Te-doped anatase TiO$_2$ (1 Te replacing Ti per 16 f.u.), stress-free, space group C2, the ideal anatase cell's axes a ≤ b, single domain at 0 K and fixed strain / r²SCAN+rVV10 with PBEsol's Born charges and ε∞ (remark: this method missed its lab check; functionals give different space groups; the gap is narrow, which makes responses unsure) / Tr(ε$_{static}$)/3 65.0 / a-axis static dielectric constant 76.7 / b-axis static dielectric constant 76.7 / c-axis static κ 41.6
Sc-substituted polar orthorhombic Hf$_{0.5}$Zr$_{0.5}$O$_2$ with Sc on 6.25% of cation sites, having compensating vacancies on 1.56% and uncompensated vacancies on 3.12% of its O sites, no applied stress, one SQS realization with cell contents Hf$_{15}$Zr$_{15}$Sc$_2$O$_{61}$ / GGA-PBEsol (remark: not checked against measurements) / tr(ε^S)/3 (static, relative) 24.4 / tr(ε$_∞$)/3 5.77 / ε$_{11}$^S (static, a = long axis) 21.3 / ε$_{22}$^S (static) 25.9 / polar-axis (c) static dielectric constant, strain-clamped 26.1
t-phase HfO$_2$ (space group P42/nmc) with 9.38 cation% Ce, no applied stress, one SQS realization with cell contents Hf$_{29}$Ce$_3$O$_{64}$ / HSE (remark: the same calculation in r2SCAN+rVV10 missed its lab check; functionals disagree widely) / tr(ε^S)/3 (static, relative) 70.2 / lowest principal low-frequency permittivity at constant strain, electronic plus ionic 19.5 / median principal value of the static relative permittivity tensor, constant strain 90.1 / greatest principal value of the static relative permittivity tensor at zero strain change 101.1
Si-doped monoclinic ZrO$_2$ (P21/c) with 6.25% of cation sites substituted, Zr$_{30}$Si$_2$O$_{64}$ SQS supercell, one configuration, matched to the polar phase's (111) plane at 0% biaxial strain, own lowest-energy orientation / GGA-PBEsol (remark: not checked against measurements; the monoclinic phase is strongly distorted) / tr(ε^S)/3 (static, relative) 29.1 / ε$_{zz}$(0) at fixed strain, z along the film normal, long axis ≈55° and twofold axis ≈55° from z, z within its acute angle 24.1 / tr(ε$_∞$)/3 5.21 / lowest principal low-frequency permittivity at constant strain, electronic plus ionic 18.6 / median principal value of the static relative permittivity tensor, constant strain 27.3 / greatest principal value of the static relative permittivity tensor at zero strain change 41.4
layered La-doped Pca2₁ ZrO$_2$, La on 12.5% of cation sites filling adjacent cation planes ⊥ b in turn, with compensating vacancies on 3.12% of O sites, fully relaxed Zr$_{28}$La$_4$O$_{62}$ supercell / r²SCAN+rVV10 (remark: linear only in small fields) / tr(ε^S)/3 (static, relative) 31.9 / ε$_{11}$^S (static, a = long axis) 27.3 / ε$_{22}$^S (static) 27.4 / polar-axis (c) static dielectric constant, strain-clamped 41.1
tetragonal polymorph of HfO$_2$ (P42/nmc) with 3.12% of its cation sites taken by Al and 3.12% by Nb, no applied stress, one SQS realization with cell contents Hf$_{30}$AlNbO$_{64}$ / r²SCAN (remark: the same calculation in r2SCAN+rVV10 missed its lab check; the tetragonal cell is distorted, and is tetragonal only on average; the cell is held, and may deform if free; functionals disagree widely) / tr(ε^S)/3 (static, relative) 30.0 / lowest principal low-frequency permittivity at constant strain, electronic plus ionic 17.3 / median principal value of the static relative permittivity tensor, constant strain 24.2 / greatest principal value of the static relative permittivity tensor at zero strain change 48.5
rutile cell of 8 TiO$_2$ formula units with 4 Ti replaced with Sc and 2 O atoms removed, most stable configuration found, fully relaxed cell, P1 symmetry, parent rutile axes a ≤ b, monodomain response at 0 K and fixed strain / GGA-PBEsol (remark: the same calculation in r2SCAN+rVV10 missed its lab check; the rutile cell is probably only metastable; undoped rutile TiO2 comes out much too soft) / Tr(ε$_{static}$)/3 24.4 / a-axis static dielectric constant 27.2 / b-axis static dielectric constant 23.9 / c-axis static κ 22.0
t-phase ZrO$_2$ (space group P42/nmc) with 6.25 cation% Ce, Zr$_{30}$Ce$_2$O$_{64}$ SQS supercell, one configuration, matched to the polar phase's (111) plane at +2% biaxial strain, own lowest-energy orientation / r²SCAN+rVV10 (remark: this method missed its lab check; linear only in small fields) / tr(ε^S)/3 (static, relative) 63.7 / static ε^S$_{33}$ in the film frame, fourfold axis at ~55° to the film normal 32.9 / lowest principal low-frequency permittivity at constant strain, electronic plus ionic 19.5 / median principal value of the static relative permittivity tensor, constant strain 45.2 / greatest principal value of the static relative permittivity tensor at zero strain change 126.4
perovskite-type SrTiO$_3$ in which niobium replaces 1 of the titanium atoms and nitrogen replaces 1 of the oxygen atoms in 8 formula units, lowest-energy config. found, stress = 0, SG P1, pseudocubic a ≤ b ≤ c, single domain, 0 K, const. strain / GGA-PBEsol (remark: the same calculation in r2SCAN+rVV10 missed its lab check; a very soft mode makes the permittivity uncertain along one axis; the cell is polar, so this may be a frozen ferroelectric's response; omits the quantum motion that keeps real SrTiO3 non-polar) / Tr(ε$_{static}$)/3 163 / a-axis static dielectric constant 246 / b-axis static dielectric constant 159 / c-axis static κ 82.8
monoclinic (P21/c) Hf0.5Zr0.5O2 with Lu on 12.5% of the cation sites and Nb on 12.5% of the cation sites, stress-free, one quasi-random Hf12Zr12Lu4Nb4O64 cell / LDA / tr(ε^S)/3 (static, relative) 19.7 / lowest principal low-frequency permittivity at constant strain, electronic plus ionic 15.8 / median principal value of the static relative permittivity tensor, constant strain 20.6 / greatest principal value of the static relative permittivity tensor at zero strain change 22.7
polar orthorhombic (Pca21) Hf$_{0.5}$Zr$_{0.5}$O$_2$ with Y on 12.5% of the cation sites and W on 6.25% of the cation sites, no applied stress, one SQS realization with cell contents Hf$_{13}$Zr$_{13}$Y$_4$W$_2$O$_{64}$ / r²SCAN / tr(ε^S)/3 (static, relative) 25.4 / ε$_{11}$^S (static, a = long axis) 20.8 / ε$_{22}$^S (static) 28.6 / polar-axis (c) static dielectric constant, strain-clamped 26.9
monoclinic (P21/c) HfO2 with In on 6.25% of the cation sites and Nb on 6.25% of the cation sites, stress-free, one quasi-random Hf28In2Nb2O64 cell / GGA-PBEsol / tr(ε^S)/3 (static, relative) 19.3 / lowest principal low-frequency permittivity at constant strain, electronic plus ionic 15.6 / median principal value of the static relative permittivity tensor, constant strain 20.2 / greatest principal value of the static relative permittivity tensor at zero strain change 22.1